Computed values

At the HSE06 level, the (S_Si–Sn_Si) defect complex in silicon (charge +1, spin 1/2, about C3v symmetry, nucleus: Si with 4 Si at 2.36 Å, 5.86 Å from the atom with the most spin, mean of 6 alike) (remark: probably depends on the cell's size) shows a Voronoi spin population of the atom of 0.007 electrons, a Ns↑ − Ns↓ in the atom's PAW sphere of 0.002 electrons and a site-projected net spin of p character (PAW sphere) of 0.001 electrons. According to r²SCAN on HSE06 geometries, a vanadium-on-Hf substitution in zircon-type hafnium silicate (charge -1, spin 1, about Cs symmetry, nucleus: Si with 4 O at 1.62 to 1.63 Å, 2.85 Å from the atom with the most spin) has a Voronoi spin population of the atom of 0.000 electrons. According to PBEsol on HSE06 geometries, Co on Ga's site in InGaZnO4 in P2/m (Ga and Zn ordered in rows, charge -1, spin 3/2, about Cs symmetry, nucleus: Zn with 4 O at 1.94 to 2.01 Å, 3.31 Å from the atom with the most spin, mean of 2 alike) has a Voronoi spin population of the atom of 0.006 electrons. At the DD-PBE0 on HSE06 geometries level, the (Al_Si–B_Si) defect complex in sinoite (disilicon dinitride oxide) (charge 0, spin 1, about C1 symmetry, nucleus: Si with 1 O at 1.62 Å and 3 N at 1.70 to 1.77 Å, 1.77 Å from the atom with the most spin) shows a Voronoi spin population of the atom of 0.003 electrons.